Computed values

[GGA-PBEsol] LiBeAs (space group P4/nmm, no. 129), point defect Ge_As, 1 in every 8 substituted (remark: doubtful): substitution energy E_sub = 1.25 eV
[PBEsol0] YScAl₄N₆ (space group Cm, no. 8), point defect C_N (next to 2 Al), x_C = 16.7% (remark: doubtful): theoretical widest gap in the density of states around E_F = 1.521 eV
[SevenNet-0 (machine-learned potential)] Na4IrO4 (space group I4/m): atomic volume = 14.2 Å^3/atom
[GGA-PBEsol] ScInN₂ (space group P3m1, no. 156): G_VRH = 46.77 GPa, E_Hill = 126.2 GPa, C11 = 224.6 GPa, C12 = 124.2 GPa, C13 = 106.8 GPa
[rev-vdW-DF2] WC-type tantalum mononitride, (112̄0) slab, film thickness 10.2 Å: work function Φ = 4.65 eV [measured: TaN (phase not stated): work function 4.3 eV (film, approximate, gate metal)]
[GGA-PBEsol] Pb₂CdS₂Se (space group P3m1, no. 156), neutral point defect Se_S (next to 3 Cd and 3 Pb), 24-atom host supercell, chemical potentials taken from the elemental phases (remark: doubtful: it includes the strain energy of another functional's geometry): formation energy = -0.02 eV
[r²SCAN+rVV10] InScAl₂O₆ (space group P2₁/c, no. 14), (010) slab, film thickness 7.7 Å: theoretical direct band gap = 2.202 eV
[LAK] Sn₃SeTe₂ (space group P3̄m1, no. 164), (101̄0) slab, film thickness 15.1 Å (remark: doubtful: it includes the strain energy of another functional's geometry): surface formation energy = 0.11 J m-2
[PET-OMAD-S+D3(BJ) (machine-learned potential)] In₂AlAs₂Sb (space group Imm2, no. 44): lowest zone-centre optic mode frequency (negative when imaginary) = 44.32 cm-1
[GGA-PBE] TiNiCu (space group I4mm, no. 107): atomic volume = 13.0 Å^3/atom
[GGA-PBEsol] TiCo₅In₂N₂ (space group I4/mmm, no. 139): atomic volume = 11.5 Å^3/atom
[GGA-PBE] PdTeSe (space group C2/m, no. 12), (001) slab, film thickness 5.8 Å: surface formation energy = 0.32 J m-2